Simulation summary

DFT-LDA predicts that monoclinic Pt2Se3Te (Pm) has a density of electronic states g(E) within roughly 0.4 eV on either side of the Fermi level of 0.321 states/eV per atom.
HSE predicts that the (100) face of tetragonal B2Ca2O7Si (P-42_1m) (3.5 Å thick) has an electron affinity (EA) of 1.47 eV.
r²SCAN gives monoclinic scandium orthotantalate (P2_1) a computed widest DOS gap near the Fermi level E_F of 3.633 eV and a computed occupied-unoccupied gap of 3.633 eV.
r²SCAN gives the (100) face of tetragonal AlGaHf (P4/nmm) (3.8 Å thick) an avg. NN distance r_NN of 2.661 Å, an extent of the slab's atomic coordinates along the surface normal of 2.324 Å and a smallest interatomic separation of 2.618 Å.
DFT-LDA gives a film, in (110) orientation, of NbTi (film thickness ~14 Å) a workfunction of 4.23 eV.
HSE gives the (100) surface of La2Pd4P3 (I-4m2) (8.3 Å film) a workfunction of 3.93 eV.
GGA-PBEsol predicts that monoclinic Cr2HfN5Zr2 (C2/m) has a density of electronic states g(E) within roughly 0.4 eV on either side of the Fermi level of 0.380 states/eV per atom, a spin polarisation of the electronic states near the Fermi level of -0.47 % and a highest spin magnetic moment among all atomic sites of 2.204 Bohr magnetons.
rev-vdW-DF2 gives a (110) film of MgYPt2 (about 7 Å thick, with Cd for the outermost Mg) a density of electronic states g(E) within roughly 0.2 eV on either side of the Fermi level of 0.270 states/eV per atom.
HSE predicts that the (100) face of orthorhombic Ga3Y4Zn (Imm2) (7.9 Å thick) has a workfunction of 3.13 eV.
rMS-RPBEl gives monoclinic CaGaIrO6Sr (Cm) a density of electronic states g(E) within roughly 0.4 eV on either side of the Fermi level of 0.386 states/eV per atom, a spin polarisation of the electronic states near the Fermi level of -50.82 % and a highest spin magnetic moment among all atomic sites of 1.069 Bohr magnetons.
TPSS gives a Cd atom occupying a Ga lattice site in rhombohedral Ga3O7V (R3m) (substituted fraction x = 1/9) a total spin magnetic moment of the cell of 1 Bohr magnetons and a highest spin magnetic moment among all atomic sites of 0.205 Bohr magnetons.
optB86b-vdW gives the neutral Mo vacancy in hexagonal Mo2S8WZr (P-6m2) (supercell size: 36 atoms) a density of electronic states g(E) within roughly 0.4 eV on either side of the Fermi level of 0.188 states/eV per atom.